Relaxed structures from a DFT study of these cases:
- an O vacancy with added NH near the interface of monoclinic HfO2(001) on amorphous SiO2
- an O vacancy near the interface of monoclinic HfO2(001) on amorphous SiO2

They can include metastable forms and reference structures, such as a clean host or a free molecule. Learned potentials proposed many of the starting structures, and made any amorphous part.

A periodic cell (HHf50NO177Si39, charge +1, net moment 1 μB), relaxed in r2SCAN:
268
Lattice="11.4649 0 0 0.1224 11.5557 0 0 0 26.6217" pbc="T T T"
O 0.528 4.084 0.042
O 10.481 1.844 0.095
O 2.88 8.646 0.084
O 7.935 8.85 0.111
O 3.439 11.322 0.084
O 1.176 6.732 0.202
O 6.135 4.163 0.293
O 2.772 2.297 0.506
O 9.644 5.297 0.536
O 0.586 9.312 0.507
O 7.443 0.261 0.619
O 5.468 7.012 0.743
Hf 5.67 11.409 0.676
Hf 3.557 6.785 0.928
Hf 9.993 9.021 0.968
Hf 0.772 2.239 1.208
Hf 7.747 4.5 1.226
Hf 9.118 0.792 1.39
Hf 4.714 3.196 1.372
Hf 2.403 10.102 1.54
Hf 0.132 5.587 1.573
O 3.603 4.907 1.745
Hf 6.826 7.995 1.671
O 1.183 0.317 1.768
O 8.299 2.696 1.801
O 5.852 9.732 1.886
O 10.632 7.36 1.999
O 5.47 1.457 2.36
O 10.128 10.697 2.397
O 0.912 3.777 2.536
O 7.75 6.17 2.46
O 3.289 8.359 2.561
O 10.81 1.755 2.734
O 8.615 8.676 2.722
O 6.292 4.033 2.816
O 1.668 6.279 2.824
O 3.857 10.975 2.769
O 3.542 2.861 3.227
O 10.332 5.124 3.236
O 8.139 0.565 3.282
O 1.249 9.743 3.272
O 5.889 7.586 3.492
Hf 0.212 0.009 3.642
Hf 7.143 2.303 3.671
Hf 2.621 4.628 3.685
Hf 9.497 6.976 3.702
Hf 4.836 9.356 3.735
Hf 3.976 1.061 4.015
Hf 10.861 3.36 4.141
Hf 1.774 7.939 4.118
Hf 8.67 10.309 4.086
Hf 6.323 5.696 4.161
O 1.938 0.798 4.4
O 8.856 3.046 4.5
O 4.324 5.402 4.47
O 6.656 10.036 4.455
O 11.228 7.57 4.561
O 5.869 1.318 5.033
O 10.55 10.555 5.043
O 1.312 3.642 5.097
O 8.225 5.932 5.117
O 3.651 8.252 5.156
O 11.15 1.473 5.333
O 4.372 10.73 5.343
O 6.602 3.786 5.382
O 2.064 6.083 5.414
O 8.949 8.391 5.376
O 3.6 2.051 5.903
O 1.369 8.973 5.927
O 8.283 11.303 5.93
O 10.502 4.382 5.963
O 5.963 6.599 6.054
Hf 1.596 1.746 6.268
Hf 8.485 4.061 6.334
Hf 10.854 8.626 6.332
Hf 6.284 10.965 6.284
Hf 3.933 6.369 6.36
Hf 9.907 0.425 6.694
Hf 5.329 2.746 6.698
Hf 3.113 9.662 6.73
Hf 0.778 5.069 6.772
Hf 7.707 7.35 6.78
O 2.131 11.451 7.032
O 8.967 2.24 7.128
O 4.378 4.537 7.128
O 6.721 9.127 7.103
O 11.312 6.856 7.226
O 10.884 10.289 7.641
O 6.223 1.054 7.66
O 1.663 3.361 7.712
O 8.584 5.655 7.775
O 4.012 7.965 7.764
O 0.101 1.311 7.948
O 4.788 10.529 7.928
O 7.022 3.634 7.997
O 2.458 5.927 8.034
O 9.357 8.2 8.04
O 8.841 0.096 8.53
O 4.289 2.434 8.538
O 2.024 9.314 8.518
O 11.159 4.71 8.629
O 6.675 7.037 8.694
Hf 7.915 1.88 8.896
Hf 3.347 4.213 8.936
Hf 5.675 8.811 8.934
Hf 1.088 11.123 8.86
Hf 10.233 6.516 9.059
Hf 4.714 0.598 9.274
Hf 9.387 9.843 9.343
Hf 0.162 2.897 9.356
Hf 7.116 5.206 9.422
Hf 2.506 7.566 9.427
O 2.712 0.265 9.653
O 7.4 9.542 9.731
O 9.646 2.486 9.859
O 5.108 4.899 9.864
O 0.539 7.1 9.898
O 11.279 10.096 10.192
O 6.595 0.838 10.26
O 2.027 3.202 10.306
O 8.956 5.414 10.43
O 4.436 7.731 10.396
O 0.467 0.993 10.54
O 7.336 3.296 10.546
O 5.136 10.23 10.511
O 2.845 5.593 10.619
O 9.696 7.914 10.748
O 4.313 1.617 11.073
O 2.116 8.797 11.131
O 8.981 10.948 11.142
O 11.269 3.939 11.299
Hf 2.323 1.195 11.511
Hf 9.209 3.619 11.598
Hf 4.726 5.916 11.631
O 6.713 6.124 11.554
Hf 7.065 10.47 11.597
Hf 0.128 8.229 11.689
Hf 6.127 2.197 11.797
Hf 10.784 11.479 11.826
Hf 1.607 4.587 11.924
Hf 3.862 9.453 11.9
Hf 8.408 7.047 12.346
O 2.985 11.117 12.338
O 7.513 8.756 12.38
O 4.983 3.848 12.497
O 1.429 6.78 12.552
O 11.019 9.781 12.724
N 9.653 1.64 12.768
O 2.502 2.892 12.841
O 7.219 0.68 12.884
O 3.981 7.686 13.001
O 7.562 3.08 13.075
O 5.45 10.513 13.079
O 0.669 0.672 13.17
O 9.367 4.864 13.157
O 10.508 7.024 13.181
O 3.251 5.359 13.28
Si 3.969 3.087 13.546
O 4.75 1.583 13.611
Si 2.689 6.859 13.578
Si 8.213 1.727 13.716
O 0.477 4.739 13.799
Si 10.491 5.616 14.018
Si 5.015 0.035 14.25
O 1.587 9.828 14.277
O 8.168 6.91 14.365
Si 0.821 11.292 14.486
H 0.71 4.213 14.573
O 2.237 7.385 15.044
O 3.793 3.473 15.065
O 3.915 11 15.083
O 10.777 11.041 15.067
O 8.158 1.715 15.335
O 6.13 0.238 15.388
Si 1.573 8.79 15.537
O 10.442 5.359 15.613
O 8.926 9.152 15.553
O 1.526 0.418 15.724
Si 8.233 7.683 15.765
O 11.483 8.639 15.937
Si 10.325 9.794 16.015
Si 6.837 1.38 16.274
Si 2.895 11.103 16.319
O 5.92 2.719 16.44
O 6.759 7.83 16.384
Si 4.532 3.566 16.494
O 4.718 5.147 16.738
O 2.413 9.581 16.69
O 9.052 6.94 16.986
Si 10.259 5.89 17.149
O 3.459 2.968 17.531
O 10.226 10.343 17.512
O 3.425 0.309 17.57
O 0.174 6.593 17.606
O 4.573 7.697 17.643
O 7.152 0.779 17.735
Si 6.086 8.299 17.767
O 6.32 9.886 17.849
Si 4.207 6.136 17.924
O 2.63 5.982 18.146
O 10.009 4.728 18.281
Si 3.061 1.667 18.393
O 1.486 1.651 18.715
Si 7.006 11.058 18.733
Si 1.227 6.385 18.815
Si 10.049 10.583 19.089
O 5.025 5.628 19.219
O 6.674 7.676 19.157
O 8.449 10.671 19.379
O 10.71 0.376 19.491
O 1.379 7.743 19.65
O 3.982 1.721 19.698
Si 10.725 4.399 19.741
O 0.669 5.201 19.76
Si 0.37 1.461 19.881
O 10.753 9.37 19.906
O 5.913 11.334 19.887
O 11.027 2.845 19.993
Si 6.169 6.416 20.041
O 7.421 5.456 20.332
Si 0.737 8.938 20.505
O 1.808 10.165 20.469
Si 4.819 0.777 20.702
O 9.823 4.87 20.995
O 1.169 1.026 21.242
O 5.864 1.706 21.498
O 5.468 6.81 21.458
O 3.671 0.015 21.59
Si 8.34 5.016 21.589
Si 2.189 11.262 21.619
O 5.228 4.186 21.966
O 0.55 8.491 22.053
O 7.756 3.594 22.165
Si 6.253 2.995 22.368
Si 5.031 5.691 22.547
O 8.293 6.192 22.726
O 1.706 10.618 23.048
O 3.536 5.82 23.081
Si 0.74 9.334 23.419
O 5.985 5.82 23.85
O 6.048 2.47 23.896
Si 7.373 6.596 24.015
O 10.766 9.802 23.963
O 10.116 0.698 24.321
O 1.691 4.7 24.349
O 7.093 8.16 24.271
O 11.234 2.982 24.402
Si 3.208 5.178 24.542
O 8.267 10.41 24.496
O 3.518 1.426 24.578
O 1.333 8.394 24.591
O 10.682 5.492 24.753
Si 9.795 10.765 24.8
Si 4.794 2.428 24.891
O 4.121 3.886 24.924
Si 0.319 4.36 25.053
Si 11.081 1.611 25.195
O 8.116 6.018 25.345
Si 7.261 9.415 25.296
O 1.114 1.067 25.668
O 3.453 6.228 25.69
O 5.928 10.2 25.718
Si 9.671 6.209 25.783
Si 2.748 1.091 25.969
O 10.128 7.719 26.005
Si 1.38 8.215 26.189
O 5.204 1.828 26.364
O 9.964 10.772 26.421

A periodic cell (HHf50NO177Si39, charge +1, net moment 1 μB), relaxed in r2SCAN:
268
Lattice="11.4649 0 0 0.1224 11.5557 0 0 0 26.6217" pbc="T T T"
O 10.495 1.825 0.107
O 0.542 4.066 0.055
O 2.89 8.629 0.104
O 7.943 8.825 0.117
O 3.452 11.304 0.1
O 1.185 6.719 0.214
O 6.148 4.146 0.304
O 2.788 2.278 0.522
O 9.653 5.281 0.54
O 0.596 9.296 0.525
O 7.457 0.235 0.632
Hf 5.684 11.386 0.678
O 5.468 6.987 0.769
Hf 3.555 6.763 0.949
Hf 10.002 9.002 0.977
Hf 0.786 2.219 1.22
Hf 7.76 4.479 1.235
Hf 9.131 0.772 1.401
Hf 4.726 3.175 1.383
Hf 0.141 5.569 1.582
Hf 2.413 10.083 1.559
Hf 6.83 7.979 1.678
O 1.194 0.296 1.786
O 8.308 2.674 1.81
O 3.607 4.882 1.758
O 5.851 9.712 1.894
O 10.64 7.342 2.011
O 5.478 1.436 2.371
O 10.14 10.677 2.413
O 0.92 3.759 2.547
O 7.758 6.152 2.467
O 3.296 8.338 2.583
O 10.819 1.736 2.744
O 8.62 8.658 2.727
O 6.301 4.013 2.824
O 1.677 6.263 2.837
O 3.861 10.953 2.793
O 3.552 2.839 3.245
O 10.339 5.105 3.244
O 8.152 0.546 3.294
O 1.26 9.723 3.3
O 5.903 7.569 3.509
Hf 7.148 2.279 3.678
Hf 2.625 4.604 3.696
Hf 9.502 6.956 3.707
Hf 0.34 11.543 3.656
Hf 4.842 9.333 3.752
Hf 3.981 1.04 4.03
Hf 10.865 3.338 4.15
Hf 1.781 7.915 4.14
Hf 8.677 10.287 4.097
Hf 6.328 5.674 4.166
O 1.944 0.777 4.417
O 8.859 3.029 4.506
O 4.328 5.384 4.477
O 6.661 10.024 4.46
O 11.234 7.551 4.575
O 5.873 1.295 5.043
O 1.314 3.614 5.108
O 8.228 5.911 5.122
O 10.559 10.528 5.063
O 3.658 8.228 5.177
O 11.153 1.451 5.341
O 6.603 3.763 5.388
O 2.068 6.055 5.428
O 8.948 8.369 5.377
O 4.374 10.699 5.369
O 3.604 2.017 5.926
O 8.29 11.277 5.941
O 10.503 4.363 5.972
O 1.38 8.93 5.976
O 5.966 6.565 6.068
Hf 1.599 1.718 6.281
Hf 8.484 4.043 6.34
Hf 10.854 8.604 6.343
Hf 6.29 10.944 6.296
Hf 3.941 6.338 6.37
Hf 9.912 0.404 6.707
Hf 5.334 2.725 6.71
Hf 0.775 5.041 6.781
Hf 7.709 7.329 6.782
Hf 3.127 9.634 6.759
O 2.127 11.411 7.047
O 8.975 2.223 7.132
O 4.365 4.506 7.138
O 6.708 9.098 7.104
O 11.319 6.834 7.241
O 6.225 1.029 7.668
O 1.663 3.338 7.719
O 10.897 10.262 7.666
O 8.58 5.64 7.778
O 4.012 7.927 7.787
O 0.105 1.283 7.954
O 7.022 3.615 8
O 9.358 8.187 8.027
O 4.79 10.502 7.951
O 2.451 5.898 8.05
O 8.85 0.081 8.529
O 4.307 2.415 8.56
O 11.167 4.694 8.646
O 2.057 9.292 8.612
O 6.677 7.025 8.71
Hf 7.924 1.865 8.903
Hf 5.683 8.791 8.946
Hf 1.091 11.106 8.876
Hf 3.335 4.172 8.957
Hf 10.237 6.504 9.066
Hf 4.724 0.58 9.287
Hf 9.396 9.822 9.343
Hf 0.162 2.873 9.371
Hf 7.113 5.189 9.431
Hf 2.498 7.487 9.435
O 2.72 0.254 9.648
O 7.408 9.564 9.707
O 9.641 2.441 9.881
O 5.087 4.888 9.87
O 0.521 7.106 9.938
O 11.291 10.077 10.233
O 6.606 0.833 10.266
O 2.049 3.119 10.301
O 8.965 5.4 10.414
O 4.411 7.721 10.435
O 0.473 0.962 10.542
O 7.337 3.289 10.544
O 5.167 10.211 10.529
O 2.8 5.572 10.646
O 9.649 7.945 10.712
O 4.332 1.567 11.104
O 8.993 10.979 11.128
O 2.111 8.746 11.21
O 11.283 3.819 11.292
Hf 2.336 1.151 11.518
O 6.707 6.086 11.547
Hf 9.218 3.626 11.61
Hf 4.717 5.892 11.643
Hf 7.096 10.489 11.589
Hf 11.49 8.327 11.697
Hf 10.635 0 11.846
Hf 6.144 2.199 11.804
Hf 1.616 4.491 11.983
Hf 3.984 9.427 11.962
O 7.487 8.755 12.338
O 3.002 11.033 12.288
Hf 8.387 7.033 12.362
O 4.962 3.823 12.513
O 1.543 7.195 12.603
O 10.973 9.874 12.762
O 7.249 0.703 12.888
N 9.746 1.739 12.939
O 2.526 2.829 12.865
O 7.572 3.108 13.065
O 9.417 4.939 13.097
O 10.47 7.133 13.143
O 4.118 7.696 13.092
O 5.489 10.509 13.095
O 0.743 0.639 13.157
O 3.23 5.428 13.235
H 10.527 2.012 13.532
O 4.766 1.547 13.65
Si 3.986 3.031 13.574
O 0.588 5.041 13.567
Si 8.229 1.763 13.725
Si 2.782 6.93 13.655
Si 10.617 5.665 13.921
Si 5.058 0.011 14.29
O 8.088 6.931 14.34
O 1.617 9.803 14.293
Si 0.871 11.272 14.486
O 3.826 3.51 15.059
O 2.329 7.395 15.134
O 3.963 10.933 15.099
O 10.838 11.048 15.111
O 8.144 1.755 15.346
O 6.167 0.223 15.421
O 10.487 5.408 15.514
O 8.965 9.133 15.508
Si 1.604 8.79 15.577
O 1.596 0.43 15.692
Si 8.238 7.681 15.748
O 11.511 8.628 15.945
Si 10.349 9.779 16.014
Si 6.847 1.395 16.298
Si 2.935 11.107 16.328
O 6.781 7.864 16.398
O 5.907 2.716 16.46
Si 4.533 3.587 16.504
O 2.414 9.609 16.732
O 4.738 5.165 16.751
O 9.061 6.909 16.939
Si 10.291 5.871 17.062
O 3.453 2.994 17.535
O 10.198 10.294 17.519
O 3.479 0.338 17.553
O 0.177 6.593 17.576
O 4.583 7.717 17.639
O 7.167 0.798 17.759
Si 6.095 8.319 17.775
Si 4.207 6.16 17.923
O 6.318 9.908 17.858
O 2.632 6.004 18.133
O 10.036 4.699 18.193
Si 3.074 1.681 18.387
O 1.499 1.616 18.698
Si 7.008 11.072 18.747
Si 1.217 6.382 18.789
Si 10.041 10.563 19.093
O 5.003 5.659 19.234
O 6.67 7.695 19.172
O 8.444 10.672 19.398
O 10.713 0.357 19.466
O 1.355 7.731 19.645
O 3.984 1.738 19.7
Si 10.721 4.382 19.669
O 0.664 5.185 19.721
Si 0.369 1.446 19.854
O 11.027 2.83 19.94
O 10.739 9.361 19.931
O 5.908 11.344 19.896
Si 6.161 6.432 20.048
O 7.401 5.455 20.321
Si 0.728 8.922 20.511
O 1.8 10.149 20.47
Si 4.808 0.783 20.706
O 9.807 4.851 20.921
O 1.154 1.016 21.228
O 5.85 1.701 21.516
O 5.476 6.817 21.477
O 3.655 0.016 21.582
Si 8.342 5.003 21.555
Si 2.175 11.256 21.611
O 5.231 4.185 21.974
O 7.76 3.583 22.145
O 0.557 8.474 22.063
Si 6.258 2.993 22.372
Si 5.043 5.689 22.557
O 8.314 6.171 22.705
O 1.698 10.616 23.047
O 3.552 5.816 23.104
Si 0.747 9.323 23.424
O 6.067 2.471 23.905
O 6.009 5.809 23.852
Si 7.401 6.579 23.999
O 10.771 9.78 23.976
O 10.133 0.679 24.334
O 7.124 8.144 24.263
O 11.247 2.966 24.416
O 1.713 4.672 24.362
O 8.276 10.401 24.51
O 3.537 1.412 24.592
Si 3.226 5.162 24.558
O 1.348 8.393 24.604
O 10.711 5.481 24.763
Si 9.806 10.748 24.812
Si 4.814 2.416 24.901
O 4.139 3.872 24.944
Si 0.339 4.341 25.064
Si 11.096 1.594 25.206
O 8.142 6 25.33
Si 7.275 9.392 25.298
O 1.13 1.052 25.683
O 3.461 6.21 25.711
O 5.94 10.173 25.724
Si 9.689 6.193 25.785
Si 2.766 1.074 25.98
O 10.144 7.703 26.016
Si 1.39 8.203 26.2
O 5.223 1.809 26.373
O 9.975 10.754 26.434

A periodic cell (HHf50NO177Si39, charge +1, net moment 1 μB), relaxed in r2SCAN:
268
Lattice="11.4649 0 0 0.1224 11.5557 0 0 0 26.6217" pbc="T T T"
O 0.528 4.091 0.049
O 10.482 1.849 0.101
O 2.877 8.653 0.091
O 7.932 8.856 0.117
O 3.439 11.33 0.092
O 1.17 6.743 0.208
O 6.132 4.172 0.304
O 2.773 2.305 0.515
O 9.643 5.304 0.542
O 0.584 9.321 0.51
O 7.443 0.265 0.625
Hf 5.67 11.414 0.678
O 5.459 7.02 0.754
Hf 3.548 6.79 0.94
Hf 9.991 9.029 0.972
Hf 0.772 2.246 1.215
Hf 7.745 4.505 1.233
Hf 9.117 0.8 1.396
Hf 4.711 3.201 1.382
Hf 2.399 10.108 1.546
Hf 0.129 5.595 1.579
Hf 6.819 8.003 1.675
O 1.183 0.324 1.779
O 8.295 2.701 1.808
O 3.601 4.912 1.758
O 5.844 9.739 1.893
O 10.629 7.368 2.008
O 5.465 1.462 2.371
O 10.124 10.704 2.403
O 0.907 3.784 2.544
O 7.744 6.177 2.464
O 3.284 8.365 2.571
O 10.807 1.762 2.74
O 8.609 8.682 2.727
O 6.289 4.038 2.826
O 1.665 6.285 2.833
O 3.848 10.979 2.784
O 3.533 2.863 3.238
O 10.325 5.129 3.24
O 8.135 0.571 3.288
O 1.24 9.746 3.276
O 5.883 7.59 3.5
Hf 0.207 0.013 3.648
Hf 7.135 2.305 3.68
Hf 2.614 4.63 3.694
Hf 9.491 6.981 3.705
Hf 4.83 9.36 3.744
Hf 3.969 1.065 4.027
Hf 10.853 3.365 4.147
Hf 1.769 7.945 4.125
Hf 8.664 10.315 4.09
Hf 6.313 5.699 4.167
O 1.932 0.796 4.419
O 8.847 3.053 4.507
O 4.316 5.401 4.485
O 6.65 10.042 4.459
O 11.224 7.568 4.571
O 5.86 1.321 5.044
O 10.542 10.559 5.049
O 1.303 3.644 5.106
O 8.214 5.936 5.12
O 3.645 8.252 5.168
O 11.142 1.479 5.338
O 6.589 3.787 5.394
O 2.058 6.087 5.427
O 8.943 8.393 5.38
O 4.365 10.729 5.356
O 3.592 2.055 5.919
O 1.362 8.987 5.93
O 8.275 11.308 5.933
O 10.493 4.392 5.969
O 5.954 6.597 6.064
Hf 1.587 1.75 6.279
Hf 8.474 4.066 6.341
Hf 10.848 8.63 6.335
Hf 6.277 10.97 6.288
Hf 3.927 6.365 6.374
Hf 9.899 0.429 6.699
Hf 5.316 2.753 6.718
Hf 3.107 9.659 6.742
Hf 0.765 5.077 6.779
Hf 7.7 7.351 6.781
O 8.961 2.245 7.133
O 6.71 9.129 7.105
O 2.144 11.457 7.059
O 4.356 4.535 7.153
O 11.316 6.872 7.245
O 10.879 10.289 7.647
O 6.207 1.055 7.669
O 1.65 3.372 7.724
O 8.575 5.664 7.776
O 4.005 7.963 7.782
O 0.098 1.305 7.946
O 4.779 10.528 7.941
O 7.012 3.637 8.003
O 9.347 8.203 8.04
O 2.445 5.94 8.055
O 8.829 0.095 8.527
O 2.008 9.301 8.529
O 4.274 2.426 8.575
O 11.154 4.729 8.633
O 6.661 7.041 8.701
Hf 7.906 1.882 8.899
Hf 5.673 8.813 8.934
Hf 1.08 11.118 8.864
Hf 3.318 4.214 8.967
Hf 10.228 6.53 9.073
Hf 4.71 0.586 9.286
Hf 9.384 9.841 9.338
Hf 0.139 2.909 9.36
Hf 7.107 5.211 9.431
Hf 2.491 7.553 9.444
O 2.706 0.22 9.711
O 7.396 9.559 9.721
O 9.626 2.467 9.863
O 5.094 4.892 9.866
O 0.537 7.128 9.939
O 11.264 10.116 10.199
O 6.582 0.837 10.266
O 2.029 3.139 10.317
O 8.957 5.406 10.405
O 4.408 7.745 10.428
O 0.447 1.003 10.529
O 5.131 10.213 10.522
O 7.323 3.295 10.55
O 2.822 5.586 10.639
O 9.686 7.932 10.75
O 4.311 1.559 11.12
O 8.977 10.972 11.133
O 2.119 8.911 11.171
O 11.257 3.887 11.255
Hf 2.299 1.279 11.468
O 6.708 6.113 11.547
Hf 9.206 3.639 11.6
Hf 4.717 5.872 11.641
Hf 7.067 10.478 11.589
Hf 0.108 8.241 11.733
Hf 6.15 2.188 11.821
Hf 10.757 11.501 11.809
Hf 3.89 9.364 11.898
Hf 1.543 4.601 12.04
Hf 8.406 7.04 12.382
O 7.479 8.768 12.368
O 4.993 3.829 12.494
O 3.148 11.201 12.485
O 1.488 6.877 12.577
O 11.017 9.829 12.732
O 7.27 0.681 12.884
N 9.79 1.718 12.923
O 2.523 2.884 12.851
O 4.035 7.679 13.038
O 5.42 10.569 13.048
O 0.853 0.537 13.062
O 7.596 3.074 13.06
O 9.341 4.955 13.101
O 10.497 7.074 13.177
O 3.287 5.365 13.282
H 10.556 2.033 13.518
Si 3.978 3.093 13.567
Si 2.727 6.855 13.618
O 4.775 1.597 13.658
Si 8.268 1.731 13.712
O 0.462 4.776 13.666
Si 10.578 5.593 13.957
O 1.673 9.745 14.241
Si 5.037 0.051 14.282
O 8.1 6.973 14.361
Si 0.92 11.215 14.434
O 10.874 11.037 15.031
O 3.831 3.514 15.073
O 2.312 7.351 15.103
O 4.001 10.934 15.143
O 8.185 1.734 15.334
O 6.186 0.236 15.383
O 8.97 9.178 15.529
O 1.611 0.388 15.648
O 10.402 5.401 15.555
Si 1.623 8.752 15.553
Si 8.246 7.722 15.768
O 11.523 8.64 15.911
Si 10.376 9.805 15.989
Si 6.87 1.396 16.272
Si 2.939 11.086 16.337
O 5.939 2.723 16.437
O 6.783 7.896 16.404
Si 4.558 3.582 16.505
O 2.421 9.578 16.707
O 4.761 5.156 16.77
O 9.069 6.974 16.977
Si 10.268 5.898 17.093
O 3.485 2.972 17.533
O 10.278 10.373 17.48
O 3.428 0.314 17.588
O 0.183 6.597 17.57
O 4.579 7.713 17.635
O 7.173 0.798 17.736
Si 6.082 8.334 17.779
Si 4.212 6.155 17.93
O 6.281 9.926 17.865
O 2.635 5.993 18.13
O 10.011 4.742 18.239
Si 3.067 1.683 18.398
O 1.491 1.667 18.706
Si 7.014 11.08 18.733
Si 1.224 6.389 18.786
Si 10.067 10.59 19.06
O 6.661 7.715 19.176
O 5.003 5.672 19.251
O 8.464 10.66 19.34
O 10.712 0.385 19.482
O 1.377 7.744 19.633
O 3.984 1.734 19.707
Si 10.716 4.411 19.701
O 0.662 5.209 19.733
Si 0.369 1.476 19.867
O 10.762 9.374 19.881
O 5.946 11.372 19.907
O 11.02 2.857 19.97
Si 6.16 6.453 20.058
O 7.407 5.484 20.334
Si 0.74 8.939 20.49
O 1.811 10.167 20.46
Si 4.821 0.792 20.712
O 9.812 4.881 20.959
O 1.169 1.034 21.229
O 5.846 1.724 21.526
O 5.474 6.842 21.485
O 3.67 0.016 21.584
Si 8.339 5.031 21.575
Si 2.185 11.268 21.607
O 5.227 4.209 21.977
O 0.546 8.499 22.042
O 7.755 3.608 22.156
Si 6.252 3.018 22.379
Si 5.033 5.713 22.561
O 8.299 6.197 22.725
O 1.7 10.627 23.038
O 3.538 5.838 23.097
Si 0.737 9.34 23.41
O 6.059 2.499 23.912
O 5.989 5.832 23.863
Si 7.38 6.603 24.015
O 10.762 9.805 23.96
O 10.122 0.702 24.326
O 7.103 8.168 24.271
O 11.232 2.99 24.41
O 1.693 4.702 24.355
O 8.266 10.421 24.503
O 3.526 1.436 24.587
Si 3.208 5.186 24.552
O 1.331 8.406 24.591
O 10.688 5.502 24.76
Si 9.797 10.769 24.802
Si 4.801 2.442 24.901
O 4.12 3.896 24.938
Si 0.321 4.366 25.059
Si 11.083 1.617 25.2
O 8.12 6.025 25.346
Si 7.263 9.421 25.299
O 1.117 1.077 25.675
O 3.445 6.234 25.703
O 5.928 10.204 25.723
Si 9.672 6.216 25.788
Si 2.753 1.1 25.975
O 10.128 7.727 26.012
Si 1.377 8.225 26.189
O 5.207 1.836 26.374
O 9.965 10.777 26.424
